monoclinic PtNiAl₃ (P2₁/m)
functional: PET-OMat-S (machine-learned potential)
modulus of rigidity (Hill average): 74.49 GPa
Hill Young's modulus E_H: 189.9 GPa
Poisson's ratio (Voigt–Reuss–Hill average): 0.274
longitudinal wave velocity of the polycrystalline aggregate: 5.712 km/s
S-wave velocity of the polycrystalline material: 3.185 km/s
elastic Debye temperature θ_D: 426.8 K

rhombohedral In₄Al₂P₃Sb₃ (R3)
functional: TPSS
remark: doubtful: it includes the strain energy of another functional's geometry
formation energy from the elements: -0.11 eV/atom

trigonal Sr₃SSe₂ (11-20) (P-3m1), 8.7 Å film
functional: GGA-PBEsol
CBM depth below vacuum: 2.13 eV

monoclinic Ca₂Pd₂Ge (010) (C2/c), 11.2 Å film
functional: r2SCAN+SOC
vacuum work function: 3.36 eV

monoclinic MoSn₃S₄Te₄ (Cm)
functional: MVS
density of states N(E) averaged over approximately E_F ± 0.4 eV: 0.443 states/eV per atom

rhombohedral InCrO₂ (R-3m)
functional: MVS
largest local magnetic moment (spin contribution): 2.941 μ_B

monoclinic CaMg₅La₂ (C2/m), neutral lanthanum on the calcium site (La_Ca), 32-atom cell, from the pure elements
functional: HSE
remark: doubtful: it includes the strain energy of another functional's geometry
energy of formation: -0.30 eV

monoclinic ordered Hg₀.₂Zn₀.₁Cd₀.₇S₀.₄Se₀.₆ (Cm)
functional: r²SCAN
formation energy from the elements: -0.65 eV/atom

TiNiSi2 (P4/nmm)
functional: PET-OMat-S (machine-learned potential)
bulk elastic modulus: 136 GPa

tetragonal SrGaAlSe₄ (100) (P4/nbm), 7.7 Å film
functional: GGA-PBEsol
calculated lowest direct band-gap energy E_dir: 2.456 eV

tetragonal SrCuNiP₂ (100) (I-4m2), 8.0 Å film
functional: GGA-PBEsol
surface formation energy: 1.14 J/m2

monoclinic Y₄NiPd₃Si₂ (Cm)
functional: MS-B86bl
remark: doubtful: it includes the strain energy of another functional's geometry
E_mix (ref. Y₂Ni₂Si and Y₂Pd₂Si, both Immm): 2.764 meV atom⁻¹

rhombohedral TiTaCN (11-20) (R3m), 6.1 Å film
functional: GGA-PBEsol
surface formation energy: 3.28 J/m2

tetragonal CaNiCuSi₂ (I-4m2), neutral vacancy on the nickel sublattice (V_Ni), 25-atom cell
functional: r2SCAN+rVV10
density of states N(E) averaged over approximately E_F ± 0.4 eV: 0.450 states/eV per atom

Sb2AsS2 (C2/m), Au substituting for Sb (3-fold site), 1 in 12
functional: rVV10
substitutional energy: 1.51 eV

tetragonal Ca₂Pd₃AuSi₄ (P-4m2), neutral carbon in an interstitial position (Cᵢ), 30-atom cell
functional: GGA-PBEsol
maximum host-atom displacement: 0.590 Å